DFT results

According to r2SCAN on HSE06 geometries, lanthanum substituting for zirconium neighboring silicon substituting for hafnium in HfZrO4 (HZO) (No. 7) (polar orthorhombic phase, Hf and Zr in alternate (001) planes, charge 0, spin 1/2, about C1 symmetry, nucleus: O with 1 Hf at 1.99 Å, 1 Zr at 2.05 Å and 1 O at 2.19 Å, with the most spin) (remark: a lower, rearranged state exists) has an electric quadrupole interaction constant eQV_zz/h of O-17 of -9.25 MHz and a local spin population from Voronoi analysis of 0.561 electrons. According to r2SCAN on HSE06 geometries, sulfur substituting for oxygen neighboring tin substituting for silicon in quartz (silica) (No. 154) (charge +3, spin 1/2, about C1 symmetry, nucleus: O with 2 Si at 1.59 to 1.63 Å, 3.91 Å from the atom with the most spin) (remark: in a test radical the isotropic part was over 25% off the all-electron value) has a ¹⁷O A_iso of -2.12 MHz and an A_dip(¹⁷O) (A∥ = A_iso + 2A_dip) of -0.93 MHz. At the HSE06 ΔSCF on r2SCAN+rVV10 geometries level, a Hf atom (bonded to 4 Cl, and to 2 N of the surface) of intact adsorbed HfCl4 on bare (10-10) β-Si3N4 (surface concentration Γ = 0.76 nm⁻²) (remark: not checked against measurements; partly dissociated, with a bond stretched by over 18%; at best metastable, as a reacted form is lower; less sure, as electrons probably drifted into a level that the hole pulls down; less sure for a transition metal in a compound) shows a hafnium 4f7/2 core-electron binding energy shift (ΔCEBE) from Hf bonded to 4 Cl in gaseous HfCl4 of -0.10 eV. According to HSE06, strontium substituting for aluminum in magnesium aluminate spinel (remark: a lower state may be missing; the host's gap may be too narrow; not checked against measurements) has an ε(0/+1) − Ev of 0.52 eV, an Ec − ε(0/+1) of 6.66 eV, an ε(-1/0) − Ev of 1.02 eV and an Ec − ε(-1/0) of 6.16 eV.